First-principles data

CuGaHg₂S₃Te (space group P1, No. 1)
functional: GAM
formation energy: -0.18 eV/atom

Mo3WN4 (space group P-6m2)
functional: PBEsol
formation energy: -0.46 eV/atom

ordered W₂Al₀.₇₅Ga₀.₂₅ (space group Immm, No. 71)
functional: PBEsol
formation energy: 0.05 eV/atom

CaCdGe (space group P4/nmm)
functional: r2SCAN
formation energy: -0.52 eV/atom

Al5P2As3 (space group I-4m2)
functional: PBEsol
formation energy: -0.49 eV/atom

BeHg₄Se₅ (space group I4̄, No. 82)
functional: r2SCAN+SOC
formation energy: -0.39 eV/atom

ordered Sr₃Sn₀.₅Si₀.₅O (space group Fm3̄m, No. 225)
functional: PBEsol+D3(BJ)
formation energy: -1.71 eV/atom

LaAu4 (space group I4/mmm)
functional: vdW-DF-cx
formation energy: -0.53 eV/atom

InRhZr₄ (space group P4/mmm, No. 123)
functional: vdW-DF3-opt2
formation energy: -0.40 eV/atom

CaLaPd (space group Cmcm)
functional: vdW-DF-cx
formation energy: -0.51 eV/atom

SrAgSeCl (space group P4/nmm)
functional: PET-OMAD-S (machine-learned potential)
formation energy: -1.44 eV/atom

ordered K₀.₅Li₀.₅BeSb (space group P3̄m1, No. 164)
functional: PET-MAD-S 1.6 (machine-learned potential)
formation energy: -0.33 eV/atom

BaSnO3 (space group R-3c)
functional: MACE-MPA-0 (machine-learned potential)
formation energy: -2.33 eV/atom

MgO₃Zn₂ (space group Cmc2₁, No. 36)
functional: r2SCAN-L
remark: doubtful: it includes the strain energy of another functional's geometry
formation energy: -2.00 eV/atom

C₂MoZr (space group P6₃/mmc, No. 194)
functional: r2SCAN+SOC
formation energy: -0.65 eV/atom

Br₄InNa (space group I4̄, No. 82)
functional: LDA
formation energy: -1.29 eV/atom

ordered Mg₃Ta₀.₅Nb₀.₅N₃ (space group Amm2, No. 38)
functional: PET-OMat-S (machine-learned potential)
formation energy: -0.78 eV/atom

Ba4Si2SeS7 (space group P1)
functional: LDA
remark: doubtful: it includes the strain energy of another functional's geometry
formation energy: -1.71 eV/atom

MgZnHf4In6 (space group C2/m)
functional: SevenNet-0 (machine-learned potential)
formation energy: -0.13 eV/atom

A15 vanadium-gallium
functional: MACE-MPA-0 (machine-learned potential)
formation energy: -0.19 eV/atom

Cl₆Cs₂MgSn (space group Fm3̄m, No. 225)
functional: vdW-DF-cx
remark: doubtful: it includes the strain energy of another functional's geometry
formation energy: -2.04 eV/atom

Mo₂Ta₂W₃ (space group R3̄m, No. 166)
functional: HSE06
formation energy: -0.14 eV/atom

VMoNbC3 (space group Imm2)
functional: r2SCAN
formation energy: -0.38 eV/atom

CdCsLiO₂ (space group P3m1, No. 156)
functional: PBEsol
formation energy: -1.29 eV/atom